First-principles data

[r²SCAN+rVV10] Pt2GeTe [Pmc21]: net magnetic moment = 0.00 μB/atom
[r²SCAN+rVV10] ZnAlNOF6 [Pnma]: net magnetic moment = 0.00 μB/atom
[r2SCAN] MoN2 [P63/mmc]: net magnetic moment = 0.00 μB/atom
[r2SCAN] In2SiS [P3m1]: net magnetic moment = 0.00 μB/atom
[r²SCAN+U] Nb6V3O11 [C2/m]: net magnetic moment = 0.00 μB/atom
[r2SCAN] Ba2Ti3O8 [C2/m]: net magnetic moment = 0.00 μB/atom
[r2SCAN] MgNiGa2Al11 [I4mm]: net magnetic moment = 0.00 μB/atom
[vdW-DF3-opt2] RuTa3Se8 [Imm2]: net magnetic moment = 0.00 μB/atom
[revTPSS] Mg4IrPd [I422]: net magnetic moment = 0.00 μB/atom
[r2SCAN] CaLa4N4 [I4/m] (remark: the magnetic order is undecided): net magnetic moment = 0.11 μB/atom
[r2SCAN] SrRuO3 [C2/c]: net magnetic moment = 0.40 μB/atom; vs experiment: SrRuO3 (perovskite): saturation moment per atom 0.32 μB (approximate, ground state)
[r²SCAN+rVV10] MgSn6Ge7Te14 [R3]: net magnetic moment = 0.00 μB/atom
[HSEsol] GeSi3C4 [Pmn21]: net magnetic moment = 0.00 μB/atom
[r2SCAN] Sc2ZrNbN4 [R-3m]: net magnetic moment = 0.00 μB/atom
[r2SCAN] Na2YSbO [P4/mmm]: net magnetic moment = 0.00 μB/atom
[r2SCAN] Li3MgZrNb3W4O24 [R3]: net magnetic moment = 0.00 μB/atom